Simulation summary

r2SCAN+rVV10 predicts that MgCrAs (space group P4/nmm) has a largest atomic magnetic moment of 3.36 μB, a μ<sub>0M</sub> of 0.00 T, an absolute spin polarisation at the Fermi level of 0.0 % and an E(lowest non-FM order) − E(FM) of -429 meV per magnetic atom. r2SCAN meta-GGA predicts that TlRuO<sub>3</sub> (space group P-31m) has a largest atomic magnetic moment of 1.36 μB, a μ<sub>0M</sub> of 0.00 T and an E(lowest non-FM order) − E(FM) of -238 meV per magnetic atom. r2SCAN meta-GGA gives La5NiGa4 (space group P-1) a largest atomic magnetic moment of 0.08 μB, a μ<sub>0M</sub> of 0.03 T, an absolute spin polarisation at the Fermi level of 17 % and an E(lowest non-FM order) − E(FM) of 3 meV per magnetic atom. r2SCAN meta-GGA predicts that Ba<sub>7</sub>NiIn<sub>2</sub> (space group Imm2) has a largest atomic magnetic moment of 0.26 μB, a μ<sub>0M</sub> of 0.02 T, an absolute spin polarisation at the Fermi level of 34 % and an E(lowest non-FM order) − E(FM) of 15 meV per magnetic atom. r2SCAN meta-GGA predicts that Sr<sub>3</sub>LaNi<sub>2</sub>O<sub>8</sub> (space group Amm2) (remark: the magnetic order is undecided) has a largest atomic magnetic moment of 0.64 μB, a μ<sub>0M</sub> of 0.07 T, an absolute spin polarisation at the Fermi level of 97 % and an E(lowest non-FM order) − E(FM) of 0.0 meV per magnetic atom. r2SCAN+U+rVV10 gives RbVWBr<sub>6</sub> (space group P312) (remark: the magnetic order is undecided) a largest atomic magnetic moment of 2.60 μB, a μ<sub>0M</sub> of 0.23 T and an E(lowest non-FM order) − E(FM) of 0.0 meV per magnetic atom. r2SCAN+U predicts that Ba2NiTcO6 (space group R-3m) (remark: the magnetic order is undecided) has a largest atomic magnetic moment of 1.68 μB, a μ<sub>0M</sub> of 0.26 T and an E(lowest non-FM order) − E(FM) of 0.0 meV per magnetic atom. r2SCAN meta-GGA predicts that GdHgCd2 (space group Cmcm) has a largest atomic magnetic moment of 7.20 μB, a μ<sub>0M</sub> of 0.00 T, an absolute spin polarisation at the Fermi level of 0.0 % and an E(lowest non-FM order) − E(FM) of -9 meV per magnetic atom. r2SCAN meta-GGA predicts that Ce<sub>3</sub>Ni<sub>6</sub>Al<sub>14</sub>Ge<sub>6</sub> (space group P-3m1) (remark: the magnetic order is undecided) has a largest atomic magnetic moment of 1.02 μB, a μ<sub>0M</sub> of 0.02 T, an absolute spin polarisation at the Fermi level of 30 % and an E(lowest non-FM order) − E(FM) of -1 meV per magnetic atom. r2SCAN meta-GGA predicts that Sc<sub>3</sub>RhN (space group P4/nmm) has a largest atomic magnetic moment of 0.19 μB, a μ<sub>0M</sub> of 0.00 T, an absolute spin polarisation at the Fermi level of 0.0 % and an E(lowest non-FM order) − E(FM) of -10 meV per magnetic atom. GGA-PBE gives VCoP (space group Pnma) a largest atomic magnetic moment of 0.34 μB, a μ<sub>0M</sub> of 0.00 T, an absolute spin polarisation at the Fermi level of 0.0 % and an E(lowest non-FM order) − E(FM) of -2 meV per magnetic atom. GGA-PBE gives AuCu3-type USn<sub>3</sub> a largest atomic magnetic moment of 2.11 μB, a μ<sub>0M</sub> of 0.00 T, an absolute spin polarisation at the Fermi level of 0.0 % and an E(lowest non-FM order) − E(FM) of -90 meV per magnetic atom. r2SCAN+U+rVV10 predicts that MoBr<sub>3</sub> (space group P6<sub>3</sub>/mcm) has a largest atomic magnetic moment of 2.25 μB, a μ<sub>0M</sub> of 0.00 T and an E(lowest non-FM order) − E(FM) of -128 meV per magnetic atom. r2SCAN meta-GGA gives Sc2Mn3Ir (space group P63/mmc) (remark: the magnetic order is undecided) a largest atomic magnetic moment of 3.37 μB, a μ<sub>0M</sub> of 0.00 T, an absolute spin polarisation at the Fermi level of 0.0 % and an E(lowest non-FM order) − E(FM) of -195 meV per magnetic atom. GGA-PBE gives FeSnF<sub>7</sub> (space group Cmc2<sub>1</sub>) a largest atomic magnetic moment of 3.85 μB, a μ<sub>0M</sub> of 0.00 T and an E(lowest non-FM order) − E(FM) of -191 meV per magnetic atom. r2SCAN meta-GGA predicts that KYMn2O6 (space group P4/mmm) has a largest atomic magnetic moment of 2.35 μB, a μ<sub>0M</sub> of 0.00 T and an E(lowest non-FM order) − E(FM) of -95 meV per magnetic atom. r2SCAN meta-GGA predicts that CoF<sub>4</sub> (space group P2<sub>1</sub>/c) (remark: the magnetic order is undecided) has a largest atomic magnetic moment of 2.16 μB, a μ<sub>0M</sub> of 0.00 T and an E(lowest non-FM order) − E(FM) of -1 meV per magnetic atom. r2SCAN meta-GGA predicts that FeMoF<sub>6</sub> (space group R-3) has a largest atomic magnetic moment of 3.87 μB and a μ<sub>0M</sub> of 0.22 T. r2SCAN+U predicts that NiFe<sub>3</sub>O<sub>5</sub>F (space group P2<sub>1</sub>) has a largest atomic magnetic moment of 3.88 μB, a μ<sub>0M</sub> of 0.00 T and an E(lowest non-FM order) − E(FM) of -195 meV per magnetic atom. r2SCAN meta-GGA predicts that RuVAsO<sub>6</sub> (space group P4<sub>2</sub>nm) has a largest atomic magnetic moment of 0.88 μB, a μ<sub>0M</sub> of 0.00 T and an absolute spin polarisation at the Fermi level of 100 %. r2SCAN+U predicts that Li<sub>3</sub>Ni<sub>2</sub>NbO<sub>6</sub> (space group C2/m) has a largest atomic magnetic moment of 1.69 μB, a μ<sub>0M</sub> of 0.00 T and an E(lowest non-FM order) − E(FM) of -5 meV per magnetic atom. r2SCAN meta-GGA predicts that TiTc<sub>2</sub>O<sub>6</sub> (space group C2/m) has a largest atomic magnetic moment of 1.04 μB and an E(lowest non-FM order) − E(FM) of -138 meV per magnetic atom. HSE06 hybrid DFT predicts that CsKFe<sub>4</sub>O<sub>7</sub> (space group P312) has a largest atomic magnetic moment of 4.04 μB and a μ<sub>0M</sub> of 0.00 T. r2SCAN meta-GGA predicts that CaMn(CO3)2 (space group R-3) has a largest atomic magnetic moment of 4.26 μB, a μ<sub>0M</sub> of 0.00 T and an E(lowest non-FM order) − E(FM) of -4 meV per magnetic atom.